DFT results

* CdO (cadmium oxide) [Fm$\bar{3}$m, cubic], (0 0 1) slab, 4.7 Å film: AM05 (remark: doubtful: it includes the strain energy of another functional's geometry) γ$_{surf}$ 0.70 J/m^2 [lab value: CdO (Fm-3m): mean surface energy = 0.5 J/m² (rough surface enthalpy from heat of dissolution of powder, heat of solution calorimetry)]
* MgZnSe2 [R3m], (11-20) surface, 12.2 Å film: PBEsol+D3(BJ) (remark: doubtful: it includes the strain energy of another functional's geometry) γ$_{surf}$ 0.66 J/m^2
* IrRu (1 0 0) surface [C2/m, monoclinic], 13.2 Å film: PET-MAD-S 1.6 (machine-learned potential) γ$_{surf}$ 2.48 J/m^2
* L21 AlCu$_{2}$Zr (1 1 0) surface, 6.6 Å film: SevenNet-l3i5 (machine-learned potential) γ$_{surf}$ 1.55 J/m^2
* Al$_{2}$MgN$_{2}$ (11$\bar{2}$0) surface [R$\bar{3}$m, rhombohedral], 4.5 Å film: PET-OMat-S (machine-learned potential) γ$_{surf}$ 1.84 J/m^2
* AgO$_{4}$I (1 0 0) surface [I$\bar{4}$2m, tetragonal], 10.4 Å film: r2SCAN meta-GGA (remark: doubtful: it includes the strain energy of another functional's geometry) γ$_{surf}$ 0.18 J/m^2
* ZrTiSi2 [P21/m], (010) surface, 3.7 Å film: DFT (PBE) (remark: doubtful: it includes the strain energy of another functional's geometry) γ$_{surf}$ 1.85 J/m^2
* TiNbC2 [R-3m], (10-10) surface, 3.6 Å film: DFT (PBE) γ$_{surf}$ 2.80 J/m^2
* Pb2SnSeTe2 [Imm2], (100) surface, 8.9 Å film: PET-OMat-S (machine-learned potential) γ$_{surf}$ 0.19 J/m^2
* Fe$_{2}$SbAsS$_{2}$ (0 0 1) surface [P$\bar{1}$, triclinic], 10.8 Å film: PET-OMat-S (machine-learned potential) γ$_{surf}$ 0.91 J/m^2
* ordered Hf$_{0.5}$Zr$_{0.5}$MoC$_{2}$ (0 1 0) surface [C2/m, monoclinic], 7.9 Å film: DFT (PBE) (remark: doubtful: it includes the strain energy of another functional's geometry) γ$_{surf}$ 2.89 J/m^2
* cubic zirconium nitride (1 1 0) surface, 11.4 Å film: WC (remark: doubtful: it includes the strain energy of another functional's geometry) γ$_{surf}$ 2.84 J/m^2
* TiNbB2 [Amm2], (010) surface, 8.2 Å film: r2SCAN+rVV10+SOC (remark: doubtful: it includes the strain energy of another functional's geometry) γ$_{surf}$ 3.99 J/m^2
* ZrCaSb$_{2}$ (11$\bar{2}$0) surface [R$\bar{3}$m, rhombohedral], 8.4 Å film: SevenNet-0 (machine-learned potential) γ$_{surf}$ 0.73 J/m^2
* bcc iron (1 1 0) surface [Im$\bar{3}$m, cubic], 5.9 Å film: DFT (PBEsol) γ$_{surf}$ 2.93 J/m^2 [lab value: Fe (δ, Im-3m): mean surface energy = 2.08 J/m² (at the melting point)]
* NiMnTe$_{2}$ (11$\bar{2}$0) surface [R$\bar{3}$m, rhombohedral], 7.6 Å film: DFT (PBEsol) γ$_{surf}$ 0.67 J/m^2